compound; theory; remark; εd (surface-layer Cu, EF = 0) [eV]; εd (surface-layer Ni, EF = 0) [eV]
Cu(100) with Ni on 1/4 of the lattice sites of the first layer; r2SCAN+rVV10; the added element's arrangement is assumed; -2.42; -1.01